* fivefold site of GaF3(01-12), reaction Ga(tfac)* + F* + Htfac(g) → Ga(tfac)2* + HF(g) (tfac = trifluoroacetylacetonate) at a top Ga atom (originally bonded to 5 F), 2.01 nm² cell: RPBE//r2SCAN+rVV10 (remark: not checked against measurements; a state may be metastable) reaction energy of the ligand's uptake 1.78 eV
* ScF3(100) at its sixfold site, reaction ScBr* + F* + SiBr4(g) → ScBr2* + SiFBr3(g) at a top Sc atom (originally bonded to 6 F), 1.62 nm² cell: HSE06-D3(BJ)//r2SCAN+rVV10 (remark: not checked against measurements) reaction energy of the ligand's uptake -0.41 eV
* surface-fluorinated rutile-type SnO2(110) with an areal F density of 9.3 nm⁻², reaction Sn* + CO(g) → Sn(CO)* at a top Sn atom (originally bonded to 5 O and 1 F), 1.29 nm² cell: rev-vdW-DF2//r2SCAN+rVV10 (remark: not checked against measurements; a state may be metastable; sensitive to the slab's thickness) reaction energy of the ligand's uptake 1.22 eV
* clean monoclinic ZrO2(-111) surface, reaction Zr(CF3COO)2* + CF3COOH(g) → Zr(CF3COO)3* + H* (on O) at a top Zr atom (originally bonded to 6 O), 1.33 nm² cell: r2SCAN+rVV10 (remark: not checked against measurements; a state may be metastable) reaction energy of the ligand's uptake -2.03 eV